BiBaAsO6 (space group P312), T = 300 K
functional: DFT-r2SCAN
cubic forces at classical thermal displacements percent of harmonic: 14
four phonon percent of heat carrying phonons scattering: 7
tunnelling percent of conductivity: 3

(NH4)2SrFe(CN)6·2H2O (space group C2/c), valence-band holes
functional: r²SCAN with spin–orbit coupling
remark: The holes are so heavy that they may hop rather than move in bands, which the calculation assumes
Seebeck coefficient at 600 K (doping 1e+18 per cm³): 799 μV/K
Seebeck coefficient at 600 K (doping 1e+19 per cm³): 600 μV/K
Seebeck coefficient at 600 K (doping 1e+20 per cm³): 402 μV/K
Seebeck coefficient at 600 K (doping 1e+21 per cm³): 206 μV/K

AlIn2ScO6 (space group R3)
functional: DFT-r2SCAN
remark: without LO-TO splitting
highest zone-center phonon frequency: 671 cm-1

KFe2S3 (space group Cmcm), at 300 K
functional: DFT-r2SCAN
lattice thermal conductivity (a): 0.44 W/(m K)
lattice thermal conductivity (b): 0.30 W/(m K)
lattice thermal conductivity (c): 2.6 W/(m K)

lutetium tritelluride (LuTe3) (space group Cmcm)
functional: r²SCAN with spin–orbit coupling
remark: The undoped crystal's own electrons and holes change the coefficient by 10 μV/K or more up to 10²⁰ per cm³ at 300 K, up to 10²¹ at 600 K and up to 10²¹ at 900 K, and the second set's often at heavier doping and lower temperature too. Those values, of which some even have their sign reversed, hang on the overlap, and on giving electrons and holes the same relaxation time. r2SCAN can close a real gap
undoped Seebeck coefficient (300 K): -4 μV/K
undoped Seebeck coefficient (600 K): -7 μV/K
undoped Seebeck coefficient (900 K): -10 μV/K

Ga7AlO12 (space group P-1)
functional: DFT-r2SCAN
rms displacement along one axis at 298 K (Ga): 0.063 Å
rms displacement along one axis at 298 K (Al): 0.062 Å
rms displacement along one axis at 298 K (O): 0.071 Å

Cd2SrAs2 (space group P-3m1), T = 300 K
functional: r²SCAN+rVV10
frequency below which heat is carried in 100 nm grains (50%): 49 cm-1
frequency below which heat is carried in 100 nm grains (90%): 109 cm-1

AuMn2 (space group I4/mmm)
functional: DFT-r2SCAN
vibrational free energy (50 K): 27 meV/atom
vibrational free energy (100 K): 23 meV/atom
vibrational free energy (200 K): 2 meV/atom
vibrational free energy (298 K): -30 meV/atom
vibrational free energy (600 K): -172 meV/atom
vibrational free energy (1000 K): -420 meV/atom

AuTlH2Cl8 (space group P-1)
functional: r²SCAN+rVV10
mean phonon frequency (Tl): 79 cm-1
mean phonon frequency (Au): 116 cm-1
mean phonon frequency (H): 1091 cm-1
mean phonon frequency (Cl): 165 cm-1

ordered W0.5Mo0.5O2 (space group Cmmm)
functional: r²SCAN+U
formation energy: -2.11 eV/atom

bismuth orthoborate (BiBO3) (space group P21/c), T = 300 K
functional: DFT-r2SCAN
lattice thermal conductivity: 2.1 W/(m K)
isotopically pure lattice thermal conductivity: 2.1 W/(m K)
lattice thermal conductivity in 100 nm grains: 1.7 W/(m K)
lattice thermal diffusivity: 0.97 mm²/s
isochoric heat capacity: 2.13 MJ/(m³ K)
heat capacity weighted anharmonic linewidth percent of frequency: 3.4

ScCuBaTeSe2 (space group Cmcm)
functional: r²SCAN and r²SCAN+rVV10
electronic permittivity: 8.18
ionic permittivity: 12.0
refractive index: 2.86
birefringence: 0.445
reflectance below the gap: 0.232
electronic polarisability: 26.3 Å³ per formula unit

AlSnSe2 (space group I4/mcm)
functional: r²SCAN with spin–orbit coupling
remark: The undoped crystal's own electrons and holes change the coefficient by 10 μV/K or more up to 10²¹ per cm³ at 300 K, up to 10²¹ at 600 K and up to 10²¹ at 900 K, and the second set's often at heavier doping and lower temperature too. Those values, of which some even have their sign reversed, hang on the overlap, and on giving electrons and holes the same relaxation time. r2SCAN can close a real gap. HSE06 gives these bands no gap
undoped Seebeck coefficient (a, 300 K): -35 μV/K
undoped Seebeck coefficient (a, 600 K): -59 μV/K
undoped Seebeck coefficient (a, 900 K): -78 μV/K
undoped Seebeck coefficient (c, 300 K): 7 μV/K
undoped Seebeck coefficient (c, 600 K): 14 μV/K
undoped Seebeck coefficient (c, 900 K): 18 μV/K

FeSi-type GaPd
functional: DFT-r2SCAN
mean on site force constant (Pd): 121 N/m
mean on site force constant (Ga): 108 N/m

β-selenium dioxide
functional: r²SCAN+rVV10 and r²SCAN
strongest infrared line: 506 cm-1
strongest infrared line's intensity: 587 km/mol
total infrared intensity: 2181 km/mol
highest polar longitudinal frequency: 956 cm-1

ZnAg2SiO4 (space group Pc)
functional: DFT-r2SCAN
remark: signs depend on the cell's orientation
piezoelectric strain coefficient (d11): 16.2 pC/N
piezoelectric strain coefficient (d12): -11.4 pC/N
piezoelectric strain coefficient (d13): -6.2 pC/N
piezoelectric strain coefficient (d15): -9.4 pC/N
piezoelectric strain coefficient (d24): 6.1 pC/N
piezoelectric strain coefficient (d26): -9.6 pC/N